DFT (PBE) gives NbReS4 (P-6m2) a DOS near E_F (about ±0.2 eV) of 0.775 states/eV per atom. rev-vdW-DF2 gives Hf2TiSe4Te2 (P3m1) a volume of 26.1 Å3/atom. PBE+D3(BJ) predicts that MoSeTe (Pm) has a volume of 22.4 Å3/atom. DFT (PBEsol) predicts that Cs2PdCl6 (Fm-3m) has a density of 3.693 g/cm^3, an average nearest-neighbor distance ⟨d_NN⟩ of 2.602 Å, a unit-cell edge length a of 10.17 Å and a mean radius of the first coordination shell around the chlorine site of 2.316 Å. When it is measured, a = 10.16 Å (K2PtCl6 type).